First-principles data

When a surface Ir atom (bonded to 9 Ir, and to C and Cr of the adsorbate; 0.2 Å above the adsorbate-free surface's top heavy atom) beside reacted Cr(CO)6 (split into C4CrO4 (on Ir) and 2 × CO (on Ir)) on clean Ir(111) (adsorbed at an areal density of 0.98/nm²) is calculated with PBEsol ΔSCF on r2SCAN+rVV10 geometries (remark: its lab check passed, but had no case like this; other products may be lower), the binding energy of the Ir 4f7/2 photoemission line (zero at the Fermi level, calibrated using one measured line) is 60.65 eV and the Ir 4f7/2 BE shift from the substrate signal is -0.16 eV.